Computed values

[ωB97M-V//r²SCAN+rVV10] adsorbed CF4 on a bare α-Al2O3 (0001) surface, associative (non-dissociative) adsorption at 0.73 nm⁻² (remark: not checked against measurements): electronic adsorption energy ΔE_ads, exothermic negative = -0.42 eV
[rev-vdW-DF2] benzene adsorbed on TiN(111), with a full layer of O in the places of the next N, and H on one O in three, coverage 1.08 per nm², intact (remark: not checked against measurements; an idealized termination): electronic adsorption energy ΔE_ads, exothermic negative = -0.48 eV
[r²SCAN+rVV10//rev-vdW-DF2] F adatom on the Ir(211) surface with an initial Si areal density of 16.4 nm⁻², 1.09 nm² surface supercell (remark: the same calculation in rev-vdW-DF2 missed its lab check on clean surfaces; the surface itself rearranges; the layer is metastable): adsorbate binding energy (negative = attractive) = -5.43 eV, adsorption energy difference from the bare surface (positive if weaker) = -1.23 eV
[ωB97M-V//r²SCAN+rVV10] AlMe3 adsorbed on amorphous HfO2 with 6.7 F per nm², coverage 0.84 per nm², intact (remark: not checked against measurements; one small patch, and a learned potential made the glass; counts from the monomer, though the vapour can be largely dimers; the surface is metastable, as it has a lower form): electronic adsorption energy ΔE_ads, exothermic negative = -1.76 eV
[RPBE-D3//r²SCAN+rVV10] SiH2Cl2/a-SiO2 (2.1 OSiMe3 nm⁻², 2.1 OH nm⁻²), associative (non-dissociative) adsorption at 0.69 nm⁻² (remark: not checked against measurements; distant slab atoms move, so it may depend on the cell's size; one small patch, and a learned potential made the glass; the surface is metastable, as it has a lower form): electronic adsorption energy ΔE_ads, exothermic negative = -0.44 eV
[rev-vdW-DF2//r²SCAN+rVV10] aniline adsorbed on Si(100)-(2×1), with one F on each dimer atom, associative (non-dissociative) adsorption at 0.85 nm⁻² (remark: not checked against measurements): electronic adsorption energy ΔE_ads, exothermic negative = -0.46 eV
[HSE06-D3//r²SCAN+rVV10] TiCl4 adsorbed on bare α-MoO3(010), coverage 0.77 per nm², intact (remark: not checked against measurements): electronic adsorption energy ΔE_ads, exothermic negative = -0.49 eV
[HSE06-D3//r²SCAN+rVV10] AlMe2Cl adsorbed on amorphous InGaZnO4 with 6.9 OH per nm², coverage 0.86 per nm², intact (remark: not checked against measurements; one small patch, and a learned potential made the glass; counts from the monomer, though the vapour can be largely dimers; the surface is metastable, as it has a lower form; a bond of the surface opens): electronic adsorption energy ΔE_ads, exothermic negative = -2.35 eV
[r²SCAN+rVV10] Ti(OiPr)4 adsorbed on 4H-SiC(0001), with one OH on each top Si atom, associative (non-dissociative) adsorption at 0.56 nm⁻² (remark: not checked against measurements; an idealized termination): electronic adsorption energy ΔE_ads, exothermic negative = -1.15 eV
[vdW-DF2] CoCp(CO)2 adsorbed on Ru(0001), with a quarter layer of O in hcp hollows (2×2), associative (non-dissociative) adsorption at 0.99 nm⁻² (remark: not checked against measurements): electronic adsorption energy ΔE_ads, exothermic negative = -1.15 eV
[RPBE-D3//r²SCAN+rVV10] WF6 adsorbed on a freestanding MoS2 monolayer with one S vacancy per 16 top-layer S sites, associative (non-dissociative) adsorption at 0.72 nm⁻² (remark: not checked against measurements): electronic adsorption energy ΔE_ads, exothermic negative = -0.38 eV
[optB88-vdW//rev-vdW-DF2] SiCl3I on Si-terminated tetragonal MoSi2(112) (remark: the same calculation in rev-vdW-DF2 missed its lab check): adsorbate binding energy (negative = attractive) = -0.63 eV, E_f (vs. HCl(g), SiH4(g), HI(g), H2(g)) = -3.72 eV
[optB88-vdW//rev-vdW-DF2] H-precovered Mo(110) (10.7 H per nm²) with adsorbed MoCl5, 1.12 nm² surface supercell (remark: the same calculation in rev-vdW-DF2 missed its lab check on clean surfaces; the layer rearranges into a higher form than its reference, and a lower one may exist; an adsorbed state may be short-lived; it may split as it lands; a ligand has nearly left the adsorbed molecule): adsorbate binding energy (negative = attractive) = -4.64 eV, adsorption energy difference from the bare surface (positive if weaker) = 1.53 eV
[r²SCAN+rVV10] PH3 on F- and NH-terminated β-Si3N4(0001) (6.0 and 6.0 per nm², respectively), associative (non-dissociative) adsorption at 0.67 nm⁻² (remark: not checked against measurements): electronic adsorption energy ΔE_ads, exothermic negative = -0.31 eV
[RPBE//rev-vdW-DF2] O-precovered Rh(111) (6.0 O per nm²) with adsorbed O2, 1.01 nm² surface supercell (remark: the same calculation in rev-vdW-DF2 missed its lab check on clean surfaces): adsorbate binding energy (negative = attractive) = -0.45 eV
[rev-vdW-DF2] MoF6 adsorbate on a bare β-Mo2N(001) slab, associative (non-dissociative) adsorption at 0.69 nm⁻² (remark: the same calculation in r2SCAN+rVV10 missed its lab check; partly dissociated, with a bond stretched by over 18%; the surface is metastable, as it has a lower form): electronic adsorption energy ΔE_ads, exothermic negative = -3.73 eV
[RPBE//rev-vdW-DF2] iPr-dad adsorbed on Co/Si-terminated CoSi2(110), iPr-dad: 1,4-diisopropyl-1,4-diazabutadiene (remark: the same calculation in rev-vdW-DF2 missed its lab check): adsorbate binding energy (negative = attractive) = -0.35 eV, ΔE_form with CH4, NH3 and H2 gases as the energy reference = 9.25 eV
[ωB97M-V//r²SCAN+rVV10] atomic H adsorbed on bare monoclinic ZrO2(001), 0.93 adsorbates per nm² (remark: not checked against measurements; the surface is metastable, as it has a lower form): electronic adsorption energy ΔE_ads, exothermic negative = -1.57 eV, adsorption energy per half H2 molecule consumed, free H2 as reference = 0.78 eV
[vdW-DF2] CF3 adsorbed on bare NiSi(010), in the setting Pnma, whose b is the shortest axis, coverage 0.89 per nm², intact (remark: not checked against measurements; the thin slab distorts; the surface is metastable, as it has a lower form; at best metastable, as a reacted form is lower in r2SCAN+rVV10): electronic adsorption energy ΔE_ads, exothermic negative = -2.32 eV
[ωB97M-V//r²SCAN+rVV10] CHF3 adsorbed on AlN(0001) with NH2 on 3/4 of the top Al atoms and NH3 on the remaining 1/4, associative (non-dissociative) adsorption at 1.00 nm⁻² (remark: not checked against measurements; the slab has an unscreened polarization field): electronic adsorption energy ΔE_ads, exothermic negative = -0.27 eV
[optB88-vdW//rev-vdW-DF2] Al(N(CH3)2)Cl2(ads) on RhAl(110) terminated by a mixed Al/Rh layer (remark: the same calculation in rev-vdW-DF2 missed its lab check): adsorbate binding energy (negative = attractive) = -2.42 eV, formation energy with Al(s), CH4(g), NH3(g), HCl(g) and H2(g) as reference species = -3.26 eV
[rev-vdW-DF2] SiH2Cl2 on an otherwise clean Cu(100) surface, associative (non-dissociative) adsorption at 0.99 nm⁻² (remark: the same calculation in r2SCAN+rVV10 missed its lab check; at best metastable, as a reacted form is lower in r2SCAN+rVV10): electronic adsorption energy ΔE_ads, exothermic negative = -0.59 eV
[r²SCAN+rVV10] WF6 on an otherwise clean Pd(111) surface, associative (non-dissociative) adsorption at 0.95 nm⁻² (remark: this method missed its lab check): electronic adsorption energy ΔE_ads, exothermic negative = -0.56 eV
[RPBE//rev-vdW-DF2] MoO2I* on Si-terminated Mo5Si3(110) (remark: the same calculation in rev-vdW-DF2 missed its lab check): adsorbate binding energy (negative = attractive) = -2.81 eV, E_form using solid Mo and HI, H2O and H2 gases as references = -1.55 eV
[optB88-vdW//rev-vdW-DF2] Al(CH3)3 adsorbed on Al-terminated RuAl(100) (remark: the same calculation in rev-vdW-DF2 missed its lab check): adsorbate binding energy (negative = attractive) = -1.47 eV, formation energy (reference species: Al(s), CH4(g), H2(g)) = 0.35 eV